Computed values

| formula | system | theory | remark | mean shift in In 3d core-electron binding energy (ΔCEBE) across 6 sites where the atom is indium, measured from that element's average in the defect-free film [eV] | In 3d BE shift vs. the defect-free film's In mean (lowest of 6 In sites) [eV] | Eb(In 3d, highest of 6 In sites) − Eb(In 3d, defect-free film mean) [eV] | mean shift in Zn 2p core-electron binding energy (ΔCEBE) across 14 sites where the atom is zinc, measured from that element's average in the defect-free film [eV] | Zn 2p BE shift vs. the defect-free film's Zn mean (lowest of 14 Zn sites) [eV] | Eb(Zn 2p, highest of 14 Zn sites) − Eb(Zn 2p, defect-free film mean) [eV] |
|---|---|---|---|---|---|---|---|---|---|
| InGaZnO4 in a low-density amorphous state at 5.24 g/cm³ | metal atom (of those within 4 Å) whose 1s level changes most at interstitial H (charge +1) | HSE06 ΔSCF on r2SCAN geometries | not checked against measurements; a learned potential made the glass; without the cell's charged background, about 0.2 eV higher per unit of positive charge; some sites include a lasting rearrangement of the glass | 0.26 | -0.11 | 0.76 | 0.39 | -0.10 | 1.08 |